Computed values

MnTi(PO₄)₂ (P2₁/m) (at 300 K) was studied in r²SCAN+U, where its cubic anharmonic force as a percentage of the harmonic force at classical thermal displacements equals 13, its percent 4-phonon contribution to τ⁻¹ of heat-carrying phonons equals 8 and its percentage contribution of tunneling to thermal conductivity equals 7.